{"formula": "SnHg3S4", "sg": "P-43m", "xc": "PBEsol", "ΔEf [eV/atom]": -0.2}
{"formula": "CuAlTiS4", "sg": "Imma", "case": "neutral vacancy on the S sublattice (next to 1 Al, 1 Cu and 2 Ti), cell size N_atoms = 28", "xc": "LDA", "near-Fermi-level density of states (DOS, window half-width ≈ 0.4 eV) [states/eV per atom]": 0.381}
{"formula": "RbNaMg2P2", "sg": "P4mm", "case": "neutral vacancy on the Na sublattice, cell size N_atoms = 24", "xc": "r2SCAN", "remark": "doubtful", "net μ_spin per cell [μ_B]": 0.940}
{"formula": "Pb6Sn2Se3Te5", "sg": "Amm2", "case": "neutral Se-on-Pb antisite defect (next to 5 Se and 1 Te), 32-atom cell, chemical potentials of the pure elements", "xc": "optB86b-vdW", "remark": "doubtful: it includes the strain energy of another functional's geometry", "formation energy E_f [eV]": 2.3}
{"formula": "MnS2 (manganese disulfide)", "sg": "P63mc", "case": "sheet, N = 4 layers", "xc": "LDA", "near-Fermi-level density of states (DOS, window half-width ≈ 0.2 eV) [states/eV per atom]": 0.558, "spin polarization around the Fermi energy [%]": -11.92, "largest local magnetic moment (spin contribution) [μ_B]": 2.575}
{"formula": "HfWSi", "sg": "Pnma", "case": "Re substituting for W, 1 in 8", "xc": "HSE06", "energy of substitution [eV]": 0.0}
{"formula": "ordered Ga0.5Al0.5N", "case": "(010) film, roughly 8 Å in thickness, outermost Ga sites occupied by In", "xc": "LDA", "conduction band minimum below the vacuum level [eV]": 2.6}
{"formula": "zinc-blende ZnS", "sg": "F-43m", "case": "Ni substituting for Zn, 1 in 16", "xc": "HSE12s", "remark": "doubtful", "calculated largest gap near EF [eV]": 1.617, "measured": "undoped ZnS (sphalerite, F-43m): band gap = 3.6 eV"}
{"formula": "MgLaSc2Pd4", "sg": "R-3m", "case": "(11-20) surface, 6.8 Å film", "xc": "r²SCAN+D3(BJ)-ATM", "near-Fermi-level density of states (DOS, window half-width ≈ 0.2 eV) [states/eV per atom]": 0.620}
{"formula": "TiTaNbC3", "sg": "P3m1", "case": "neutral vacancy on the C sublattice (site 3 of 6), cell size N_atoms = 48", "xc": "r2SCAN", "near-Fermi-level density of states (DOS, window half-width ≈ 0.4 eV) [states/eV per atom]": 0.315}
{"formula": "Ca3Mg2Ag", "sg": "C2/m", "case": "neutral B interstitial, 36-atom cell", "xc": "SG4", "near-Fermi-level density of states (DOS, window half-width ≈ 0.4 eV) [states/eV per atom]": 0.733}
{"formula": "Pt4Cu3Al3", "sg": "P3m1", "xc": "r2SCAN", "lattice parameter a [Å]": 4.166, "lattice parameter c [Å]": 10.25, "mass density [g cm⁻³]": 11.34, "average nearest-neighbor distance ⟨dNN⟩ [Å]": 2.487, "minimum interatomic distance [Å]": 2.456}
{"formula": "InGaB2As4", "sg": "P1", "case": "neutral vacancy on the Ga sublattice, 32-atom cell, chemical potentials of the pure elements", "xc": "HSE06", "remark": "doubtful: it includes the strain energy of another functional's geometry", "formation energy E_f [eV]": 2.9}
{"formula": "K2LiAlH6", "sg": "Fm-3m", "xc": "RPA@r²SCAN", "remark": "doubtful: it includes the strain energy of another functional's geometry", "ΔEf [eV/atom]": -0.4}
{"formula": "SbAlO3", "sg": "R3m", "xc": "r²SCAN+rVV10", "atomic volume [A^3/atom]": 11}
{"formula": "LaY2In6", "sg": "P6/mmm", "case": "(10-10) slab, 14.7 Å slab", "xc": "LDA", "WF [eV]": 4.3}